Calculated properties

We ran r2SCAN+rVV10 on MnAsS4 (space group C2/m) (at 600 K) and found that its κ-weighted median phonon group velocity for transport along the most conductive direction is 3.1 km s⁻¹ and its median τph (heat carriers, highest-κ direction) is 5.9 ps.
When CrTa2O5N (space group #31) is calculated with r2SCAN+U and HSE06 (remark: signs depend on the cell's orientation), the piezoelectric tensor component e15 is -1.55 C/m², the piezoelectric tensor component e24 is -1.13 C/m², the piezoelectric tensor component e31 is -0.70 C/m², the piezoelectric tensor component e32 is -0.44 C/m² and the piezoelectric tensor component e33 is -0.61 C/m².